When GdFeO3 (No. 161) is calculated with derived from displacements and Berry phases for the dielectric response (r2SCAN+U), the mean frequency of the polar vibrations is 206 cm⁻¹.
We ran derived from displacements and Berry phases for the dielectric response (r2SCAN+U) on LaGdCuTiO6 (P21/m) and found that its mean frequency of the polar vibrations is 159 cm⁻¹.
We ran derived from displacements and Berry phases for the dielectric response (r2SCAN+U) on LuVO3 perovskite and found that its mean frequency of the polar vibrations is 210 cm⁻¹.
When Fe9O10 (No. 2) is calculated with derived from displacements and Berry phases for the dielectric response (r2SCAN+U), the mean frequency of the polar vibrations is 295 cm⁻¹.
When La2Gd2Cu2TiO10 (No. 14) is calculated with derived from displacements and Berry phases for the dielectric response (r2SCAN+U), the mean frequency of the polar vibrations is 56 cm⁻¹.
We ran derived from displacements and Berry phases for the dielectric response (r2SCAN+U) on Gd3CuO6 (No. 2) and found that its mean frequency of the polar vibrations is 127 cm⁻¹.
When pyrochlore Gd2Hf2O7 is calculated with derived from displacements and Berry phases for the dielectric response (r2SCAN), the mean frequency of the polar vibrations is 118 cm⁻¹.